Simulation summary

crystal & space group & theory & wavenumber of the most intense infrared band (HSE06) [cm⁻¹] & IR intensity of the strongest mode (HSE06) [km/mol per formula unit] & HSE06 total integrated infrared absorption intensity per unit volume [km/mol per Å³] & fraction of the total IR intensity in the strongest line (HSE06) [%] & highest Γ-point phonon frequency without LO–TO splitting (HSE06) [cm⁻¹] \\
\hline
CuMg$_{14}$CdO$_{16}$ & #47 & DFT-HSE06 & 357 & 5349 & 63.64 & 27 & 648 \\